Simulation summary

Task: estimate the r²SCAN result for Nb<sub>10</sub>Ga<sub>3</sub>Sn<sub>3</sub> in Fmm2.
Answer: ρλ figure of merit along the worst transport axis 24.8 ×10⁻¹⁶ Ω m²

Task: estimate the r²SCAN result for Mg<sub>3</sub>Ga<sub>4</sub>Al in Pmma.
Answer: ρλ figure of merit along the worst transport axis 9.93 ×10⁻¹⁶ Ω m²

Task: estimate the r2SCAN+rVV10 result for La<sub>6</sub>RuIr<sub>2</sub>Br<sub>3</sub> in C2/m.
Answer: ρλ figure of merit along the worst transport axis 320 ×10⁻¹⁶ Ω m²

Q: What does r²SCAN give for TiTa in P4/nmm?
A: The ρλ figure of merit along the worst transport axis is 8.62 ×10⁻¹⁶ Ω m².

Task: estimate the r²SCAN result for Hf<sub>6</sub>C<sub>3</sub>ON<sub>2</sub> in C2/m.
Answer: ρλ figure of merit along the worst transport axis 20.3 ×10⁻¹⁶ Ω m²

Task: estimate the r²SCAN result for La<sub>2</sub>Pt<sub>3</sub>AgAl<sub>4</sub> in P-4m2.
Answer: ρλ figure of merit along the worst transport axis 28.8 ×10⁻¹⁶ Ω m²

Q: What does r²SCAN give for Fe3AlC in R-3m?
A: The ρλ figure of merit along the worst transport axis is 33.0 ×10⁻¹⁶ Ω m².

Q: What does r²SCAN give for SrZn2GaSn in I4mm?
A: The ρλ figure of merit along the worst transport axis is 30.9 ×10⁻¹⁶ Ω m².